* ordered Mg0.5Cd0.5F2 in Cmc2_1: HSE06 calculated Eg (direct) 6.14 eV
* LiLaAu2 in Fm-3m: PBE net magnetic moment μ 0.00 μB per atom
* WOSeCl6 in C2: r2SCAN+rVV10 ΔEf -1.06 eV atom⁻¹
* Sr3Al2Si4 in P-3m1: PBE volume 24.3 Å3/atom
* KSrAs in Pnma: r2SCAN+rVV10 net magnetic moment μ 0.00 μB per atom
* AlGe3Si6 in I-4m2: r²SCAN mass per unit volume 3.22 g/cm^3, energy above the convex hull of competing phases 46 meV atom⁻¹, cohesive energy Ec 4.28 eV atom⁻¹, D(EF) 0.10 per eV per atom
* Hf2W3NiSi3 in Amm2: r²SCAN mass per unit volume 12.83 g/cm^3, cohesive energy Ec 6.65 eV atom⁻¹, D(EF) 0.322 per eV per atom
* ZrSe2 (zirconium(IV) selenide) in P-3m1: a calculation of effective masses (r2SCAN on HSE06+D3's structure, without spin-orbit coupling) magnitude of the exchange splitting of the valence band edge 0.00 eV
* Li2PtH2 in Immm: phonons alone in PBEsol, at 300 K electronic mean free path ℓ at T = 300 K 45.8 nm
* Sr3OI4 in P-1: r2SCAN+rVV10 mass per unit volume 4.73 g/cm^3, cohesive energy Ec 4.03 eV atom⁻¹
* RbInTe2 in I4/mcm, temperature: 300: Boltzmann equation in PET-MAD, on a structure that the potential relaxed and DFT didn't relative coherence contribution to the lattice thermal conductivity at 300 K (BTE, machine-learned potential) 5 %, proportion of heat-carrying phonon scattering due to 4-phonon interactions at 300 K (Peierls-Boltzmann equation, machine-learning force field) 15 %, phonon mean free path at 50% cumulative lattice thermal conductivity at 300 K (BTE, machine-learning potential) 12.1 nm
* Rb2GeBr4 in I4/mmm: r2SCAN+rVV10 frequency of the softest optical mode at the Brillouin-zone center 13 cm^-1, wavenumber of the highest vibrational mode at the Brillouin zone center with TO–LO splitting 181 cm^-1, mean infrared-active phonon frequency 13 cm^-1
* YP12I3 in P-1: r2SCAN+rVV10 ΔEf -0.37 eV atom⁻¹
* Ba2B3S6Br in R32: HSE06 ΔEf -1.25 eV atom⁻¹
* TlAcSe2 in I4_1/amd: r²SCAN net magnetic moment μ 0.00 μB per atom
* Li2ZrN2 (lithium zirconium nitride) in P-3m1: r²SCAN r2SCAN high-frequency relative permittivity 6.81
* TaP (tantalum monophosphide) in I4_1md: PBEsol, quasi-harmonic to first order orientationally averaged linear TEC α at T = 300 K (GGA-PBEsol) 5.1 ×10⁻⁶ K⁻¹, average αL (PBEsol, 300–1000 K) 5.7 ×10⁻⁶ K⁻¹, GGA-PBEsol mean Grüneisen coefficient at 300 K 1.43
* TiSiTe in P4/nmm: r²SCAN r2SCAN electron-phonon resistivity at 300 K in the lowest-resistivity direction 12.03 μΩ cm, maximum-to-minimum directional resistivity ratio from the r²SCAN functional 15.69, Ziman resistivity ρe-ph at T = 77 K (r²SCAN) 1.76 μΩ cm, r2SCAN relative temperature coefficient of the electron-phonon resistivity, d(ln ρ)/dT, at 300 K 0.41 % per K, Drude relaxation time at 300 K 25.9 fs, intraband plasma energy at the r2SCAN level 3.29 eV
* KCd2SnBi in Cmcm, no spin: r²SCAN ΔEf -0.21 eV atom⁻¹
* Li3YF6 in Pmn2_1: a switching path (energies and Berry phases in r2SCAN) intrinsic ferroelectric switching field Esw 25.4 MV/cm
* MgMn2Bi2 in P-3m1: r²SCAN conduction-band density of states effective mass 1.37 m₀, smallest principal value of the conduction-band effective mass tensor 0.34 m₀, maximum directional electron effective mass 0.47 m₀, energy separation to the next conduction band at the CBM 0.70 eV, DOS effective mass md* for holes 0.88 m₀, hole effective mass in the lightest direction 0.36 m₀
* BaPbBr3Cl in Pmn2_1: r²SCAN volume 31.4 Å3/atom
* Cd3Si8C8 in P-3m1: r²SCAN mass per unit volume 4.73 g/cm^3, energy above the convex hull of competing phases 44 meV atom⁻¹, cohesive energy Ec 5.55 eV atom⁻¹, D(EF) 0.05 per eV per atom
* Y2Br3 in C2/m: r2SCAN+rVV10 net magnetic moment μ 0.00 μB per atom